scalar-relativistic Hartree-Fock predicts that the Mo–I pair (neutral atoms, isolated) (zero of energy at infinitely separated atoms, lowest electronic state obtained) (remark: not checked against measurements) has an energy relative to the separated atoms at R = 0.8 Å of 646.5 eV, an energy relative to the separated atoms at R = 0.9 Å of 414.0 eV, an energy relative to the separated atoms at R = 1 Å of 274.8 eV, an energy relative to the separated atoms at R = 1.1 Å of 185.9 eV, an energy relative to the separated atoms at R = 1.2 Å of 127.2 eV and an energy relative to the separated atoms at R = 1.3 Å of 87.86 eV.
scalar-relativistic PBE0 predicts that the Hg–Tl pair (neutral atoms, isolated) (zero of energy at infinitely separated atoms, lowest electronic state obtained) (remark: not checked against measurements) has an energy relative to the separated atoms at R = 0.45 Å of 8374.5 eV, an energy relative to the separated atoms at R = 0.5 Å of 5842.5 eV, an energy relative to the separated atoms at R = 0.6 Å of 3095.8 eV, an energy relative to the separated atoms at R = 0.7 Å of 1762.5 eV, an energy relative to the separated atoms at R = 0.8 Å of 1045.6 eV and an energy relative to the separated atoms at R = 0.9 Å of 642.6 eV.
scalar-relativistic CCSD(T) predicts that an isolated pair of neutral K and I atoms (lowest electronic state found, relative to the separate atoms) (remark: not checked against measurements) has an energy relative to the separated atoms at R = 2.6 Å of -2.724 eV.
scalar-relativistic ωB97M-V predicts that the Mn–Os pair (neutral atoms, isolated) (zero of energy at infinitely separated atoms, lowest electronic state obtained) (remark: not checked against measurements; lacks spin-orbit coupling, which matters here) has an energy relative to the separated atoms at R = 1 Å of 132.2 eV, an energy relative to the separated atoms at R = 1.1 Å of 77.71 eV, an energy relative to the separated atoms at R = 1.2 Å of 45.04 eV, an energy relative to the separated atoms at R = 1.3 Å of 25.67 eV, an energy relative to the separated atoms at R = 1.4 Å of 14.43 eV and an energy relative to the separated atoms at R = 1.5 Å of 8.091 eV.
scalar-relativistic LDA gives an isolated pair of neutral Zr and Te atoms (lowest electronic state found, relative to the separate atoms) (remark: not checked against measurements) an energy relative to the separated atoms at R = 2.4 Å of -5.390 eV.
scalar-relativistic ωB97M-V gives the Ca–La pair (neutral atoms, isolated) (zero of energy at infinitely separated atoms, lowest electronic state obtained) (remark: not checked against measurements) an energy relative to the separated atoms at R = 2 Å of 4.813 eV, an energy relative to the separated atoms at R = 2.2 Å of 2.248 eV, an energy relative to the separated atoms at R = 2.4 Å of 1.145 eV, an energy relative to the separated atoms at R = 2.6 Å of 0.537 eV and an energy relative to the separated atoms at R = 2.8 Å of 0.158 eV.
scalar-relativistic LDA predicts that the Sr–Os pair (neutral atoms, isolated) (zero of energy at infinitely separated atoms, lowest electronic state obtained) (remark: not checked against measurements; lacks spin-orbit coupling, which matters here) has an energy relative to the separated atoms at R = 1.8 Å of 1.328 eV, an energy relative to the separated atoms at R = 2 Å of -1.577 eV and an energy relative to the separated atoms at R = 2.2 Å of -2.512 eV.
scalar-relativistic r²SCAN predicts that the Ca–Pb pair (neutral atoms, isolated) (zero of energy at infinitely separated atoms, lowest electronic state obtained) (remark: not checked against measurements; lacks spin-orbit coupling, which matters here) has an energy relative to the separated atoms at R = 1.6 Å of 20.25 eV, an energy relative to the separated atoms at R = 1.8 Å of 9.634 eV, an energy relative to the separated atoms at R = 2 Å of 4.418 eV, an energy relative to the separated atoms at R = 2.2 Å of 1.599 eV, an energy relative to the separated atoms at R = 2.4 Å of -0.154 eV and an energy relative to the separated atoms at R = 2.6 Å of -1.097 eV.
scalar-relativistic r²SCAN gives the Ne–Tc pair (neutral atoms, isolated) (zero of energy at infinitely separated atoms, lowest electronic state obtained) (remark: not checked against measurements; r2SCAN's free Tc atom has a configuration that isn't the lowest in CCSD(T)) an energy relative to the separated atoms at R = 0.8 Å of 163.0 eV, an energy relative to the separated atoms at R = 0.9 Å of 104.4 eV, an energy relative to the separated atoms at R = 1 Å of 68.77 eV, an energy relative to the separated atoms at R = 1.1 Å of 45.78 eV, an energy relative to the separated atoms at R = 1.2 Å of 30.01 eV and an energy relative to the separated atoms at R = 1.3 Å of 19.48 eV.
scalar-relativistic CCSD(T) gives the Be–F pair (neutral atoms, isolated) (zero of energy at infinitely separated atoms, lowest electronic state obtained) (remark: not checked against measurements) an energy relative to the separated atoms at R = 0.6 Å of 70.33 eV, an energy relative to the separated atoms at R = 0.7 Å of 36.32 eV, an energy relative to the separated atoms at R = 0.8 Å of 16.66 eV, an energy relative to the separated atoms at R = 0.9 Å of 5.629 eV, an energy relative to the separated atoms at R = 1 Å of -0.414 eV and an energy relative to the separated atoms at R = 1.1 Å of -3.590 eV.
scalar-relativistic CCSD(T) predicts that the Ag–Os pair (neutral atoms, isolated) (zero of energy at infinitely separated atoms, lowest electronic state obtained) (remark: not checked against measurements) has an energy relative to the separated atoms at R = 0.4 Å of 7981.4 eV and an energy relative to the separated atoms at R = 1 Å of 260.9 eV.
scalar-relativistic r²SCAN gives the V–Sb pair (neutral atoms, isolated) (zero of energy at infinitely separated atoms, lowest electronic state obtained) (remark: not checked against measurements) an energy relative to the separated atoms at R = 0.25 Å of 11839.6 eV, an energy relative to the separated atoms at R = 0.3 Å of 7616.3 eV, an energy relative to the separated atoms at R = 0.35 Å of 5135.7 eV, an energy relative to the separated atoms at R = 0.4 Å of 3599.3 eV, an energy relative to the separated atoms at R = 0.45 Å of 2610.6 eV and an energy relative to the separated atoms at R = 0.5 Å of 1934.9 eV.
scalar-relativistic LDA predicts that the Be–Au pair (neutral atoms, isolated) (zero of energy at infinitely separated atoms, lowest electronic state obtained) (remark: not checked against measurements) has an energy relative to the separated atoms at R = 0.15 Å of 9141.9 eV, an energy relative to the separated atoms at R = 0.2 Å of 5055.1 eV, an energy relative to the separated atoms at R = 0.25 Å of 3106.2 eV, an energy relative to the separated atoms at R = 0.3 Å of 2044.3 eV, an energy relative to the separated atoms at R = 0.35 Å of 1395.1 eV and an energy relative to the separated atoms at R = 0.4 Å of 975.6 eV.
scalar-relativistic Hartree-Fock gives an isolated pair of neutral Te atoms (lowest electronic state found, relative to the separate atoms) (remark: not checked against measurements) an energy relative to the separated atoms at R = 1.4 Å of 65.40 eV, an energy relative to the separated atoms at R = 1.5 Å of 44.90 eV, an energy relative to the separated atoms at R = 1.6 Å of 30.50 eV, an energy relative to the separated atoms at R = 1.8 Å of 13.03 eV, an energy relative to the separated atoms at R = 2 Å of 4.460 eV and an energy relative to the separated atoms at R = 2.2 Å of 0.612 eV.
scalar-relativistic PBE0 predicts that the He–Mg pair (neutral atoms, isolated) (zero of energy at infinitely separated atoms, lowest electronic state obtained) (remark: not checked against measurements) has an energy relative to the separated atoms at R = 0.05 Å of 5043.6 eV, an energy relative to the separated atoms at R = 0.07 Å of 3249.9 eV, an energy relative to the separated atoms at R = 0.1 Å of 1967.2 eV, an energy relative to the separated atoms at R = 0.125 Å of 1396.4 eV, an energy relative to the separated atoms at R = 0.15 Å of 1032.4 eV and an energy relative to the separated atoms at R = 0.2 Å of 612.8 eV.
scalar-relativistic PBE0 predicts that the Tc–In pair (neutral atoms, isolated) (zero of energy at infinitely separated atoms, lowest electronic state obtained) (remark: not checked against measurements) has an energy relative to the separated atoms at R = 2.4 Å of -1.351 eV.
scalar-relativistic r²SCAN gives an isolated pair of neutral N and O atoms (lowest electronic state found, relative to the separate atoms) (remark: not checked against measurements) an energy relative to the separated atoms at R = 0.05 Å of 11573.7 eV, an energy relative to the separated atoms at R = 0.07 Å of 7406.7 eV, an energy relative to the separated atoms at R = 0.1 Å of 4436.8 eV, an energy relative to the separated atoms at R = 0.125 Å of 3121.5 eV, an energy relative to the separated atoms at R = 0.15 Å of 2289.1 eV and an energy relative to the separated atoms at R = 0.2 Å of 1344.5 eV.
scalar-relativistic PBE0 predicts that the Ar–Tl pair (neutral atoms, isolated) (zero of energy at infinitely separated atoms, lowest electronic state obtained) (remark: not checked against measurements; lacks spin-orbit coupling, which matters here) has an energy relative to the separated atoms at R = 2.8 Å of 0.264 eV, an energy relative to the separated atoms at R = 3 Å of 0.113 eV and an energy relative to the separated atoms at R = 3.25 Å of 0.029 eV.
scalar-relativistic PBE0 predicts that the Ar–Ru pair (neutral atoms, isolated) (zero of energy at infinitely separated atoms, lowest electronic state obtained) (remark: not checked against measurements) has an energy relative to the separated atoms at R = 3.25 Å of 0.045 eV.
scalar-relativistic Hartree-Fock predicts that the Cs–Lu pair (neutral atoms, isolated) (zero of energy at infinitely separated atoms, lowest electronic state obtained) (remark: not checked against measurements) has an energy relative to the separated atoms at R = 0.9 Å of 478.2 eV, an energy relative to the separated atoms at R = 1 Å of 313.1 eV, an energy relative to the separated atoms at R = 1.1 Å of 210.2 eV, an energy relative to the separated atoms at R = 1.2 Å of 144.3 eV, an energy relative to the separated atoms at R = 1.3 Å of 100.6 eV and an energy relative to the separated atoms at R = 1.4 Å of 70.92 eV.
scalar-relativistic r²SCAN predicts that the Rb–Mo pair (neutral atoms, isolated) (zero of energy at infinitely separated atoms, lowest electronic state obtained) (remark: not checked against measurements; the basis may hold a barely bound electron too tightly) has an energy relative to the separated atoms at R = 0.35 Å of 6435.6 eV.
scalar-relativistic LDA predicts that an isolated pair of neutral Cu and In atoms (lowest electronic state found, relative to the separate atoms) (remark: not checked against measurements) has an energy relative to the separated atoms at R = 1.3 Å of 38.11 eV, an energy relative to the separated atoms at R = 1.4 Å of 23.51 eV, an energy relative to the separated atoms at R = 1.5 Å of 13.95 eV, an energy relative to the separated atoms at R = 1.6 Å of 7.766 eV, an energy relative to the separated atoms at R = 1.8 Å of 1.158 eV and an energy relative to the separated atoms at R = 2 Å of -1.588 eV.
scalar-relativistic ωB97M-V gives the Y–Ir pair (neutral atoms, isolated) (zero of energy at infinitely separated atoms, lowest electronic state obtained) (remark: not checked against measurements) an energy relative to the separated atoms at R = 0.35 Å of 10135.3 eV, an energy relative to the separated atoms at R = 0.4 Å of 6972.5 eV, an energy relative to the separated atoms at R = 0.45 Å of 4894.8 eV, an energy relative to the separated atoms at R = 0.5 Å of 3461.6 eV, an energy relative to the separated atoms at R = 0.6 Å of 1843.9 eV and an energy relative to the separated atoms at R = 0.7 Å of 1062.0 eV.
scalar-relativistic MP2 predicts that an isolated pair of neutral Cr and Ga atoms (lowest electronic state found, relative to the separate atoms) (remark: not checked against measurements) has an energy relative to the separated atoms at R = 1.3 Å of 25.07 eV, an energy relative to the separated atoms at R = 1.4 Å of 16.06 eV, an energy relative to the separated atoms at R = 1.5 Å of 11.50 eV, an energy relative to the separated atoms at R = 1.6 Å of 7.562 eV, an energy relative to the separated atoms at R = 1.8 Å of 2.985 eV and an energy relative to the separated atoms at R = 2 Å of 0.702 eV.